First-principles data

PBE+D3(BJ) predicts that CrO3 in Ama2 (uniaxial strain ∥ [100]: +2%) (remark: doubtful) has a direction-averaged hole mass m_h (harmonic mean) of 2.464 m0.

r2SCAN gives Ga3AlB2N6 in Cm (at 5 GPa) a lattice parameter along the a axis of 11.04 angstrom, a b of 2.959 angstrom, a c lattice constant of 6.960 angstrom, a density of 5.170 g/cc, a nearest-neighbor distance averaged over all atoms of 1.690 angstrom and a smallest first-neighbour distance of aluminum of 1.776 angstrom.

PBE gives P2MoO8 in Pnnm a V/N of 14 Å³ per atom.

SevenNet-l3i5 (machine-learned potential) gives AgPdMn2As2 in P-4m2 (remark: not the ground state) a G_VRH of 11.61 GPa, a Hill-averaged Young's modulus of 33.37 GPa, an elastic tensor component C11 of 117.3 GPa, an elastic tensor component C12 of 114.5 GPa, an elastic tensor component C13 of 59.32 GPa and an elastic tensor component C33 of 113.4 GPa.

r²SCAN+rVV10 gives WMo3S6Te2 in Imm2 (under biaxial strain of +1.5% in the (010) plane) a m_e* of 0.49 m0.

SevenNet-l3i5 (machine-learned potential) predicts that orthorhombic LaMnO3 (under biaxial strain of -1.6% in the (001) plane) has a total energy per atom referenced to zero strain of 3.704 meV per atom and a direction-averaged in-plane stress σ_ip (positive for tension) of -2.915 GPa.

PBEsol gives Zr2NbN3 in P-3m1 a V/N of 11 Å³ per atom.

rev-vdW-DF2 gives Pd3Bi2AlI2 in I-4m2 (at 3 GPa) a D(E) averaged from about 0.2 eV below to about 0.2 eV above E_F of 0.342 states/eV per atom.

PBE gives InTi2S4I in P4/mmm a heat of formation of -0.8 eV atom⁻¹.

HSE03 predicts that an isolated sheet of W2MoS6 (uniaxial strain of +4.8% parallel to the shortest primitive vector) has an EA of 4.2 eV.

r2SCAN predicts that Hf3Nb2O10 in I4/mmm (-1.2% biaxial strain in the (001) plane) has a perpendicular strain ε_⊥ along the (001) normal of 0.586 %.

PBE+D3(BJ) gives PbZnI4 in P3m1 (under biaxial strain of -1.2% in the (0001) plane) a direction-averaged hole mass m_h (harmonic mean) of 0.826 m0, a total energy per atom referenced to zero strain of 1.560 meV per atom and a direction-averaged in-plane stress σ_ip (positive for tension) of -0.570 GPa.

PBEsol predicts that Y4InN5 in R-3m (on the lattice of Sc4InN5) has a direction-averaged hole mass m_h (harmonic mean) of 0.397 m0.

LDA gives Se in Pm-3m (under biaxial strain of +3.6% in the (001) plane) (remark: doubtful) a ⟨v_F⟩ of 14.64 10⁵ m/s.

rVV10 predicts that CdSn5S6 in Pm has a heat of formation of -0.6 eV atom⁻¹.

PET-MAD-S 1.6 (machine-learned potential) predicts that LiPbN in P4_2/mmc has an elastic tensor component C11 of 105.2 GPa, an elastic tensor component C12 of 35.32 GPa, an elastic tensor component C13 of 49.07 GPa, an elastic tensor component C33 of 124.9 GPa and an elastic tensor component C44 of -6.42 GPa.

LDA predicts that CuRuRhNiAl4 in Pmm2 (shear strain of +2.25% between the [100] and [010] directions) has a D(E) averaged from about 0.2 eV below to about 0.2 eV above E_F of 0.463 states/eV per atom.

PBEsol gives TaMo3As4 in Fmm2 a D(E) averaged from about 0.4 eV below to about 0.4 eV above E_F of 0.516 states/eV per atom.

GW (G0W0 from PBE) gives YScInN3 in P3m1 a calculated E_g of 2.0 eV.

PBEsol predicts that In4P3As in Cm has a G_VRH of 30.79 GPa, a Hill-averaged Young's modulus of 79.59 GPa, an isotropic Poisson ratio (VRH) of 0.292, an empirically estimated Vickers hardness of 4.650 GPa and a polycrystalline longitudinal sound velocity of 4.583 km/s.

When ZrC (Fm-3m) at ambient pressure is measured, the zone-centre TO phonon is 13 THz (zone-centre optical mode, TO and LO not distinguished). PBE gives rocksalt ZrC (at 10 GPa) (remark: without LO-TO splitting) a maximum zone-center phonon frequency (no LO-TO splitting) of 458 cm-1.

PBEsol predicts that Sc2InAl2N5 in I4/mmm (uniaxial strain ∥ [001]: +1%) has a lattice parameter along the a axis of 3.106 angstrom, a c lattice constant of 21.89 angstrom, a density of 5.169 g/cc, a nearest-neighbor distance averaged over all atoms of 2.043 angstrom, a smallest first-neighbour distance of aluminum of 1.931 angstrom and a longest Al–neighbour distance in the first coordination sphere of 2.197 angstrom.

PET-MAD-S 1.6+D3(BJ) (machine-learned potential) predicts that Mo2Se3Te in Imm2 (under biaxial strain of +0.75% in the (010) plane) has a V/N of 22 Å³ per atom.

PBE gives ScBiFe2O6 in R3 (remark: not the ground state) a maximum spin magnetic moment on a single atom of 3.965 Bohr magnetons.